Simulation summary

With LAK on r²SCAN geometries, we obtain for an O atom (bonded to 1 In and 3 Zn; 2.73 Å from the defect) at an O vacancy holding one H (charge -1; as H on metal; the missing O was bonded to 1 Ga and 3 Zn; nearest metals Zn at 1.4 Å, Zn at 1.4 Å, Zn at 1.6 Å, Zn at 3.4 Å and Zn at 3.4 Å) in amorphous mixed oxide of indium, gallium and zinc in the atomic proportions 1:3:6 (remark: such values missed their lab check; a learned potential made the glass; metals trap two of the electrons, and in HSE06 such forms are almost never as stable as charge +1) a quadrupole coupling C_Q of ¹⁷O of 2.33 MHz. With PBEsol, we obtain for a 3-atom Al cluster on graphene (lowest form found, unreacted with the surface) (remark: the same calculation in r2SCAN+rVV10 missed its lab check) a binding energy per atom against isolated adatoms (positive if bound) of 0.33 eV, an energy to detach one atom as an isolated adatom of 0.92 eV, an energy per atom relative to the bulk metal of 2.22 eV and a binding energy per atom against free atoms (positive if bound) of 1.59 eV. With r²SCAN, we obtain for scandium monogermanide (Cmcm) (remark: not checked against measurements) a squared Drude plasma energy (along a) of 5.08 eV², a squared Drude plasma energy (along b) of 9.37 eV² and a squared Drude plasma energy (along c) of 33.1 eV². Calculations on H2 adsorbed on a full inhibitor layer of butylphosphonic acid (bound by BuPO3H2 + OH* → PC4H10O3* + H2O; 5.4 per nm²) on amorphous Al2O3 surface bearing 7.2 OH groups per nm² (in-plane cell area 1.11 nm²) with transition-state theory on ωB97M-V//r²SCAN+rVV10 (remark: r2SCAN+rVV10 missed its lab check on layers' densities and losses; one patch of a glass that a learned potential made; the reference surface relaxed to a lower form; the slab has a lower form) yield a log10 of the rate constant of molecular desorption in s⁻¹ (150 °C) of 12.9, a log10 of the rate constant of molecular desorption in s⁻¹ (250 °C) of 12.9, a log10 of the rate constant of molecular desorption in s⁻¹ (350 °C) of 12.8 and a log10 of the rate constant of molecular desorption in s⁻¹ (450 °C) of 12.8.